Ge3Mg4N8Sn (space group #1) | HSE06 hybrid DFT | calculated band gap: 3.62 eV
Mg5SSe2Te2 (space group #8) | DD-PBE0 | calculated band gap: 3.22 eV
Fe4IrAl5, (110) film, about 8 Å thick, with Zn for the outermost Al | DFT (PBEsol) | calculated band gap: 0.00 eV
Hf-Cr-Fe-Al compound HfCrFeAl (space group #216) | DFT-LDA | calculated band gap: 0.00 eV
strontium magnesium gold germanide (SrMgAu2Ge2) (space group #164), (11-20) facet, 6.6 Å thick layer | HSE06 hybrid DFT | calculated band gap: 0.00 eV
barium calcium zinc oxide (BaCaZn4O6) (space group #12) | HSE06 hybrid DFT | calculated band gap: 2.95 eV
V-Zn-Ga compound VZnGa2 (space group #119), (100) facet, 9.1 Å thick layer | DFT-LDA | calculated band gap: 0.00 eV
RbGaP (space group C2/m), (010) surface, 5.9 Å film | N12-SX | calculated band gap: 0.74 eV